Q: What does r2SCAN+rVV10 give for the reaction ZnEt* → Zn* + Et* (further dissociation; following ZnEt2 → ZnEt* + Et*; the grafted Zn is bonded to one O of the surface) on bare monoclinic ZrO2(-111) (1.33 nm² cell) (remark: not checked against measurements)?
A: The reaction energy is 2.13 eV.

Task: estimate the r2SCAN+rVV10//rev-vdW-DF2 result for the reaction Al(C2H5)(EtCp)* → Al(C2H5)* + (EtCp)* on Al/Ru-terminated RuAl(110) (remark: this method puts whole depositions too far uphill; an adsorbate's ring lies on the surface, and has nearly left its metal; the slab's lower magnetic state isn't used).
Answer: reaction energy (each species adsorbed separately) -0.55 eV